DFT results

At the r2SCAN+rVV10 level, HfNbTe4 [P-3m1] shows a mean Bader basin volume (Hf) of 14.5 Å³, a mean Bader basin volume (Nb) of 16.0 Å³ and a mean Bader basin volume (Te) of 35.7 Å³. According to r2SCAN, PtCu2Ga2 [#12] has a plasma frequency of 6.48 eV, a rms Fermi velocity of 9.01 ×10⁵ m/s, a resistivity times mean free path of 11.3 ×10⁻¹⁶ Ω m², a lowest plasma frequency of 5.64 eV, a highest plasma frequency of 7.55 eV and a resistivity times mean free path along best axis of 8.43 ×10⁻¹⁶ Ω m². According to r2SCAN shifted to the HSE06 gap, Rb2Ti(BO3)2 [#166] has an onset of direct absorption at 1 per μm of 4.34 eV, a calculated onset above band gap of 0.75 eV, an onset of direct absorption at 10 per μm of 4.62 eV, a direct absorption at 589 nm of 0.00 per μm and an efficiency of an ideal solar cell 0.5 μm thick by direct absorption of 0.0 %. According to r2SCAN+U+rVV10, Ag3MnCl7 [#8] has a density of 3.90 g/cm³. According to r2SCAN, LaAuSn [F-43m] has an electrons per atom (filled shells, Sn 5s) of 1.5, a band centre from the valence band top (filled shells, Sn 5s) of -7.11 eV, an electrons per atom (filled shells, Sn 5p) of 2.9 and a band centre from the valence band top (filled shells, Sn 5p) of -1.87 eV. At the r2SCAN+U+rVV10 level, V3SeBr7 [Cm] shows an electron mass (at 17° from a) of 7.8 m_e, an electron mass (at 17° from the normal to the ab plane) of 13 m_e and an electron mass (along b) of 17 m_e. According to r2SCAN, CaY3Al8 [#160] has a calculated band gap of 0.0 eV. According to r2SCAN, Ag3GaAl [Cmcm] has a reflectance (450 nm) of 71 %, a reflectance (550 nm) of 72 %, a reflectance (633 nm) of 75 % and a reflectance (650 nm) of 75 %. According to r2SCAN+rVV10, Cs2ZrI5Br [#107] has a hole mass (in the ab plane) of 1.1 m_e and a hole mass (along c) of 1.2 m_e. According to r2SCAN+rVV10, KCd4As3 [#166] has a wavelength (dip in reflectance) of 540 nm and a reflectance (dip in reflectance) of 32 %. At the r2SCAN level, SrCa2Pd9 [#166] shows a states at the Fermi level per eV per atom of its element (Sr 4d) of 0.19, a states at the Fermi level per eV per atom of its element (Ca 3d) of 0.099 and a states at the Fermi level per eV per atom of its element (Pd 4d) of 0.86. According to r2SCAN, AgH3C5O3S [P-1] has a bulk modulus of 20 GPa. At the r2SCAN+U level, V3MoO6 [#146] shows an electron effective mass of 4.90 m_e. At the r2SCAN level, ScHfGe [#129] shows a states at Fermi level with spin-orbit coupling of 0.55 per eV per atom. At the r2SCAN+rVV10 level, C14H20Co3N22O10 [P-1] shows a calculated band gap of 1.5 eV. At the r2SCAN level, Sr2AuGeSi2 [#69] shows a states at the Fermi level per eV per atom of its element (Sr 4d) of 0.14, a states at the Fermi level per eV per atom of its element (Au 5d) of 0.020, a states at the Fermi level per eV per atom of its element (Ge 4s) of 0.001, a states at the Fermi level per eV per atom of its element (Ge 4p) of 0.079 and a states at the Fermi level per eV per atom of its element (Si 3p) of 0.11. At the r2SCAN+rVV10 level, K3RuBr6 [P21/c] shows a largest spin moment within a sphere of 0.79 μB and a best other order less best altermagnet of -1.0 meV per magnetic atom. At the r2SCAN level, ScAu2Ge [Cmcm] shows a field gradient Vzz (Sc) of -0.79 ×10²¹ V/m², a field gradient's asymmetry (Sc) of 0.40, a quadrupole coupling size (Sc) of 4.18 MHz, a highest NQR line (Sc) of 0.881 MHz, a field gradient Vzz (Ge) of 5.93 ×10²¹ V/m² and a field gradient's asymmetry (Ge) of 0.66. At the r2SCAN level, LaMgRu [#12] shows a calculated band gap of 0.0 eV. At the r2SCAN level, Sm3GaC [#221] shows an interband ε2 (3 eV) of 11 and an interband ε2 (5 eV) of 6.4. According to r2SCAN, CrMn5Fe2 [I4/mmm] has a magnetic moment of 1.4 μB/atom. According to r2SCAN, V2MoFe [#123] has a quadrupole coupling size (Mo) of 3.08 MHz, a highest NQR line (Mo) of 0.925 MHz, a field gradient Vzz (Fe) of 2.24 ×10²¹ V/m² and a field gradient's asymmetry (Fe) of 0.00. According to r2SCAN, LaNbRu2 [#123] has a formation energy of -0.2 eV/atom. At the r2SCAN+rVV10 level, KAg2TaSe4 [#40] shows an electron mass (along a) of 0.72 m_e, an electron mass (along c) of 1.6 m_e and an electron mass (along b) of 6.6 m_e.